1. bare, unpassivated (101̄0) GaN, surface N atom (bonded to 3 Ga, and to B of the adsorbate; level with the adsorbate-free surface's top heavy atom) beside reacted B2H6 (rearranged), coverage = 1.01/nm2: r²SCAN+rVV10 (remark: other products may be lower) shortest bond length N-Ga 1.91 Å, longest bond length N-Ga 1.94 Å, bond length N-B (to the adsorbate) 1.52 Å